When ZnSr2Te3 (space group Pnma) is calculated with r2SCAN+rVV10, the m*_DOS (electrons) is 0.58 m₀, the N_C (300 K) is 1.1e+19 per cm³, the energy offset of the second conduction band from the first is 0.00 eV, the hole effective mass is 0.93 m₀, the density of states effective mass of holes is 1.1 m₀ and the effective density of states for holes at T = 300 K is 2.9e+19 per cm³.
When NiTb3Ge2 (space group Pnma) is calculated with DFT (r2SCAN), the volume per atom is 22.4 Å³/atom.
We ran r2SCAN+U+rVV10 shifted to the HSE06 gap on TiCsBr4 (space group C2/c) and found that its direct optical absorption onset E_onset at 1 μm⁻¹ is 3.14 eV, its computed absorption threshold measured from the band-gap energy is 0.20 eV, its direct optical absorption onset E_onset at 10 μm⁻¹ is 3.82 eV, its linear absorption coefficient (direct transitions, 589 nm) is 0.00 per μm and its photovoltaic efficiency limit of a 0.5 μm film from direct optical transitions is 3.0 %.
When Pd4MoTa (space group Pmmm) is calculated with DFT (r2SCAN), the volume per atom is 15.2 Å³/atom.
When Al2NiO4 (space group Cm) is calculated with r2SCAN+U, the formation energy per atom is -2.76 eV per atom. In the lab, Al2NiO4 (Fd-3m) shows a formation enthalpy of -1915.9 kJ/mol (298 K).
We ran DFT (r2SCAN) on Ti3AuAl2 (space group P4/mmm) and found that its mean interband ε″ (800–2500 nm) is 32.
We ran r2SCAN+rVV10 on GaLa2P (space group Cmcm) and found that its volume per atom is 28.3 Å³/atom.
When RbOH (space group P21/m) is calculated with DFT (r2SCAN), the first-order pressure coefficient of the electronic gap is 162 meV/GPa, the computed ∂E_g/∂(ln V) is -3.29 eV, the computed V(∂E_g^dir/∂V) is -3.51 eV and the bulk modulus under hydrostatic loading is 20.3 GPa.